Q: What does r²SCAN molecular dynamics give for the recoil ejection of TiH from the surface of initially bare TiN(100), then modified (added H: 5.6 per nm²) (kick along the outward normal to the group TiH as a whole with ligands that it shared with its neighbours, which has 4 Ti-N and 3 H-Ti bonds to the surface and whose Ti lies 2.37 Å below the highest atom, 0.71 nm² cell at 0 K, one trajectory after a recoil of 9.044 eV)?
A: The rise of the TiH (at 8.8 fs) is 0.510 Å, the rise of the TiH (at 19.3 fs) is 1.06 Å, the rise of the TiH (at 29.8 fs) is 1.55 Å, the rise of the TiH (at 41.78 fs) is 2.02 Å, the rise of the TiH (at 57.89 fs) is 2.53 Å and the rise of the TiH (at 77.25 fs) is 3.09 Å.